DFT-r2SCAN predicts that HfThYN3 in P3m1, no. 156 has a surface energy γ of the lowest-energy face in its most stable termination of 2.09 J/m2 and a work function of the most stable termination of the lowest-energy surface of 3.02 eV.

DFT-r2SCAN gives Ru4Ta5Ba in P4/nmm, no. 129 a surface energy γ of the lowest-energy face in its most stable termination of 0.14 J/m2 and a work function of the most stable termination of the lowest-energy surface of 2.03 eV.

DFT-r2SCAN predicts that Sc4SbS3 in P63/mmc has a surface energy γ of the lowest-energy face in its most stable termination of 0.76 J/m2 and a work function of the most stable termination of the lowest-energy surface of 4.02 eV.

DFT-r2SCAN gives Sr2ScW2N6 in I4/mmm a surface energy γ of the lowest-energy face in its most stable termination of 0.64 J/m2 and a work function of the most stable termination of the lowest-energy surface of 1.09 eV.

DFT-r2SCAN predicts that CsHf2Sb2N in P4/mmm has a surface energy γ of the lowest-energy face in its most stable termination of 0.20 J/m2 and a work function of the most stable termination of the lowest-energy surface of 1.67 eV.

DFT-r2SCAN gives SnSc4BaSbTe4 in P2/m, no. 10 a surface energy γ of the lowest-energy face in its most stable termination of 0.42 J/m2.

r2SCAN+rVV10 gives CsRh4Zn2As2 in P4/mmm a surface energy γ of the lowest-energy face in its most stable termination of 0.02 J/m2 and a work function of the most stable termination of the lowest-energy surface of 2.09 eV.

DFT-PBEsol predicts that Rh2Sc4Sr3Ba2Si2O10 in I4/mmm, no. 139 has a surface energy γ of the lowest-energy face in its most stable termination of 0.25 J/m2 and a work function of the most stable termination of the lowest-energy surface of 3.31 eV.

DFT-r2SCAN predicts that Os6Ru45Mo4Ca in P-6m2, no. 187 has a surface energy γ of the lowest-energy face in its most stable termination of 0.97 J/m2 and a work function of the most stable termination of the lowest-energy surface of 1.99 eV.

DFT-r2SCAN predicts that Sc4GeN3 in P63/mmc has a surface energy γ of the lowest-energy face in its most stable termination of 1.44 J/m2 and a work function of the most stable termination of the lowest-energy surface of 2.81 eV.

DFT-r2SCAN predicts that La3As2Se in Immm, no. 71 has a surface energy γ of the lowest-energy face in its most stable termination of 0.63 J/m2 and a work function of the most stable termination of the lowest-energy surface of 2.72 eV.

DFT-r2SCAN predicts that CsNaZr6Co2P4S4 in R-3m has a surface energy γ of the lowest-energy face in its most stable termination of 0.36 J/m2 and a work function of the most stable termination of the lowest-energy surface of 1.85 eV.

DFT-r2SCAN gives Ti15BaC12O6 in P63/mcm, no. 193 a surface energy γ of the lowest-energy face in its most stable termination of 0.79 J/m2 and a work function of the most stable termination of the lowest-energy surface of 1.26 eV.

DFT-r2SCAN gives LaRu2SiC in Cmcm a surface energy γ of the lowest-energy face in its most stable termination of 1.35 J/m2 and a work function of the most stable termination of the lowest-energy surface of 2.31 eV.

DFT-r2SCAN predicts that Cu3La2Ba10O6N6 in C2/m, no. 12 has a surface energy γ of the lowest-energy face in its most stable termination of 0.30 J/m2.

DFT-r2SCAN gives La3AlO in Pm-3m a surface energy γ of the lowest-energy face in its most stable termination of 0.87 J/m2 and a work function of the most stable termination of the lowest-energy surface of 2.47 eV.

DFT-r2SCAN gives Zr6Sc6Sr2BaSb6S3 in Pmmn, no. 59 a surface energy γ of the lowest-energy face in its most stable termination of 0.39 J/m2 and a work function of the most stable termination of the lowest-energy surface of 1.17 eV.

DFT-r2SCAN gives Sc9Rb2Te12 in P-31m, no. 162 a surface energy γ of the lowest-energy face in its most stable termination of 0.24 J/m2.

DFT-r2SCAN predicts that Nb6Hf10C15 in Im-3m, no. 229 has a surface energy γ of the lowest-energy face in its most stable termination of 1.72 J/m2 and a work function of the most stable termination of the lowest-energy surface of 3.58 eV.

DFT-r2SCAN gives CuY3O in Cmcm, no. 63 a surface energy γ of the lowest-energy face in its most stable termination of 1.00 J/m2 and a work function of the most stable termination of the lowest-energy surface of 3.12 eV.

DFT-r2SCAN predicts that Al4MgSc5 in P4/mmm, no. 123 has a surface energy γ of the lowest-energy face in its most stable termination of 0.86 J/m2, a work function of the most stable termination of the lowest-energy surface of 3.12 eV and an Al fraction of the lowest-energy surface in top view of 0.00 %.

DFT-r2SCAN gives Ta4SiB5 in Cmcm, no. 63 (element: Si) a surface energy γ of the lowest-energy face in its most stable termination of 1.53 J/m2, a work function of the most stable termination of the lowest-energy surface of 4.54 eV and a Si fraction of the lowest-energy surface in top view of 39 %.

r2SCAN+rVV10 gives AlBa2LiSi2 in P-4m2, no. 115 a surface energy γ of the lowest-energy face in its most stable termination of 0.35 J/m2 and a work function of the most stable termination of the lowest-energy surface of 1.85 eV.

DFT-r2SCAN predicts that BaNbCN in Cmce has a surface energy γ of the lowest-energy face in its most stable termination of 0.34 J/m2 and a work function of the most stable termination of the lowest-energy surface of 2.44 eV.

DFT-r2SCAN gives Ta7Cs4Se14 in Pm, no. 6 a surface energy γ of the lowest-energy face in its most stable termination of 0.19 J/m2.

DFT-r2SCAN predicts that KLa4SiTe4 in R-3m has a surface energy γ of the lowest-energy face in its most stable termination of 0.40 J/m2 and a work function of the most stable termination of the lowest-energy surface of 0.98 eV.

r2SCAN+rVV10 gives Pd2MgLa2 in P4/mbm, no. 127 a surface energy γ of the lowest-energy face in its most stable termination of 0.97 J/m2.

DFT-r2SCAN predicts that La2PF2 in P-3m1, no. 164 has a surface energy γ of the lowest-energy face in its most stable termination of 0.49 J/m2 and a work function of the most stable termination of the lowest-energy surface of 1.99 eV.

DFT-r2SCAN gives Sm3Si2B12 in Cmmm, no. 65 (element: Si) a surface energy γ of the lowest-energy face in its most stable termination of 1.22 J/m2, a work function of the most stable termination of the lowest-energy surface of 2.66 eV and a Si fraction of the lowest-energy surface in top view of 60 %.

DFT-r2SCAN gives Ru4LaCsAs4 in P4/mmm, no. 123 a surface energy γ of the lowest-energy face in its most stable termination of 0.33 J/m2 and a work function of the most stable termination of the lowest-energy surface of 0.78 eV.

DFT-r2SCAN gives CsSc4FeIrTe2 in P4/mmm a surface energy γ of the lowest-energy face in its most stable termination of 0.24 J/m2 and a work function of the most stable termination of the lowest-energy surface of 1.06 eV.

r2SCAN+rVV10 predicts that Ac9RaSb6Te3Se in P4/mmm, no. 123 has a surface energy γ of the lowest-energy face in its most stable termination of 0.42 J/m2.